MnSrCs2Cl6 (Fm-3m) | r²SCAN+U+rVV10 | Mn–Cl nearest-neighbor distance 2.52 angstrom | Sr–Cl nearest-neighbor distance 2.82 angstrom | Cs–Cl nearest-neighbor distance 3.78 angstrom
GaAu2BaGe (P4/nmm) | r²SCAN | Au–Ga nearest-neighbor distance 2.65 angstrom | Au–Ge nearest-neighbor distance 2.66 angstrom | Ba–Ge nearest-neighbor distance 3.50 angstrom
La5Ca (P-62m) | r²SCAN | La–La nearest-neighbor distance 3.73 angstrom | Ca–La nearest-neighbor distance 3.80 angstrom
C10H26Co3N4O20P4 (P-1) | r²SCAN+U+rVV10 | H–O nearest-neighbor distance 0.96 angstrom | H–C nearest-neighbor distance 1.07 angstrom | N–C nearest-neighbor distance 1.33 angstrom | C–O nearest-neighbor distance 1.43 angstrom | P–O nearest-neighbor distance 1.50 angstrom | Co–O nearest-neighbor distance 1.99 angstrom
Mn2Eu2BaO7 (Cmcm) | r²SCAN+U | Mn–O nearest-neighbor distance 1.96 angstrom | Eu–O nearest-neighbor distance 2.29 angstrom | Ba–O nearest-neighbor distance 2.70 angstrom
Mn5Rh6Si (Immm) | r²SCAN | Rh–Si nearest-neighbor distance 2.52 angstrom | Mn–Rh nearest-neighbor distance 2.58 angstrom
BiAlAu2 (R-3m) | r²SCAN | Au–Al nearest-neighbor distance 2.61 angstrom | Au–Bi nearest-neighbor distance 3.08 angstrom
wurtzite mercuric telluride | r²SCAN+rVV10 | Hg–Te nearest-neighbor distance 2.83 angstrom
Ho3ONSe2 (C2/m) | r²SCAN | Ho–N nearest-neighbor distance 2.15 angstrom | Ho–O nearest-neighbor distance 2.25 angstrom | Ho–Se nearest-neighbor distance 2.81 angstrom
Ag15In4Sn (P4/mmm) | r²SCAN | Ag–In nearest-neighbor distance 2.96 angstrom | Ag–Sn nearest-neighbor distance 2.96 angstrom
Pt2Rh6Nb (C2/m) | r²SCAN | Rh–Rh nearest-neighbor distance 2.65 angstrom | Rh–Pt nearest-neighbor distance 2.70 angstrom | Nb–Rh nearest-neighbor distance 2.71 angstrom
Ag2Pd9Mo (P4/mmm) | r²SCAN | Mo–Pd nearest-neighbor distance 2.71 angstrom | Pd–Pd nearest-neighbor distance 2.71 angstrom | Pd–Ag nearest-neighbor distance 2.78 angstrom
Mn5CrTi2B2 (P4/mbm) | r²SCAN | Mn–B nearest-neighbor distance 2.12 angstrom | Cr–Mn nearest-neighbor distance 2.46 angstrom | Ti–Mn nearest-neighbor distance 2.55 angstrom
ZnFe4N (C2/c) | r²SCAN | Fe–N nearest-neighbor distance 1.91 angstrom | Fe–Zn nearest-neighbor distance 2.56 angstrom
MoSn3Ba4O12 (I4/mmm) | r²SCAN+U | Mo–O nearest-neighbor distance 2.03 angstrom | Sn–O nearest-neighbor distance 2.04 angstrom | Ba–O nearest-neighbor distance 2.91 angstrom
CsLiRhF6 (P312) | r²SCAN | Rh–F nearest-neighbor distance 1.92 angstrom | Li–F nearest-neighbor distance 2.05 angstrom | Cs–F nearest-neighbor distance 2.95 angstrom
Cm(OH)2Br (P21/m) | r²SCAN | O–H nearest-neighbor distance 0.97 angstrom | Cm–O nearest-neighbor distance 2.40 angstrom | H–Br nearest-neighbor distance 2.63 angstrom
C12H8CuN4S2 (C2/c) | r²SCAN+rVV10 | C–H nearest-neighbor distance 1.08 angstrom | C–N nearest-neighbor distance 1.18 angstrom | C–S nearest-neighbor distance 1.62 angstrom | Cu–N nearest-neighbor distance 1.93 angstrom
lanthanum tungsten nitride (LaWN3) (Pmc21) | r²SCAN | W–N nearest-neighbor distance 1.85 angstrom | La–N nearest-neighbor distance 2.52 angstrom
Pt3Ni2Fe (Cmmm) | r²SCAN | Fe–Pt nearest-neighbor distance 2.61 angstrom | Ni–Pt nearest-neighbor distance 2.61 angstrom
Al7Ag2Yb3 (R-3m) | r²SCAN | Ag–Al nearest-neighbor distance 2.68 angstrom | Al–Al nearest-neighbor distance 2.71 angstrom | Yb–Ag nearest-neighbor distance 3.19 angstrom | Yb–Al nearest-neighbor distance 3.19 angstrom
sodium pentasulfide (Na2S5) (Pba2) | r²SCAN | S–S nearest-neighbor distance 2.06 angstrom | Na–S nearest-neighbor distance 2.87 angstrom
CuRhSi (P4/nmm) | r²SCAN | Rh–Si nearest-neighbor distance 2.32 angstrom | Cu–Si nearest-neighbor distance 2.43 angstrom
C5H16N2O11S2U (P-1) | r²SCAN+rVV10 | H–O nearest-neighbor distance 0.98 angstrom | N–H nearest-neighbor distance 1.03 angstrom | H–C nearest-neighbor distance 1.08 angstrom | O–S nearest-neighbor distance 1.46 angstrom | U–O nearest-neighbor distance 1.78 angstrom